Computed values

r2SCAN+rVV10 shifted to the HSE06 gap run on CsLi2ErI6 (space group R-3) finished: static index of refraction (electronic only) = 1.85, electronic part of the relative permittivity (ε_el) = 3.42, index of refraction at 589 nm = 1.90, long-wavelength Δn = 0.014, 589 nm birefringence = 0.019, Abbe's number = 22
r2SCAN shifted to the HSE06 gap run on Sr2Bi2O5 (space group P21/m) finished: static index of refraction (electronic only) = 2.06, electronic part of the relative permittivity (ε_el) = 4.25, index of refraction at 589 nm = 2.15, long-wavelength Δn = 0.066, 589 nm birefringence = 0.129, Abbe's number = 14